Computed values

We ran r2SCAN meta-GGA on Ba₂AuO₃ (Cmcm, no. 63) and found that its computed least direct gap is 2.48 eV and its computed band gap with spin-orbit coupling is 2.40 eV.

We ran HSE06 hybrid DFT on C₇H₆N₄NiS₂ (P2₁/c, no. 14) and found that its computed least direct gap is 3.31 eV.

When RbInUBr₆ (P-31c, no. 163) is calculated with HSE06 hybrid DFT, the computed least direct gap is 2.55 eV.

When BaGa₂PaBr₈ (P2/m, no. 10) is calculated with r2SCAN+rVV10, the computed least direct gap is 1.14 eV and the computed band gap with spin-orbit coupling is 0.90 eV.

When Hg₂As₃Cl (C2/c, no. 15) is calculated with r2SCAN+rVV10, the computed least direct gap is 1.56 eV and the computed band gap with spin-orbit coupling is 1.22 eV.

We ran HSE06 hybrid DFT on VMoTe₄ (P-6m2, no. 187) and found that its computed least direct gap is 0.62 eV and its computed band gap with spin-orbit coupling is 0.43 eV.

When Bi₂CuF₁₂ (P-1, no. 2) is calculated with HSE06 hybrid DFT, the computed least direct gap is 2.87 eV and the computed band gap with spin-orbit coupling is 2.83 eV.

When Cs₂TlTaO₄ (Imm2, no. 44) is calculated with HSE06 hybrid DFT, the computed least direct gap is 5.13 eV, the computed band gap with spin-orbit coupling is 4.62 eV and the computed least direct gap with spin-orbit coupling is 4.95 eV.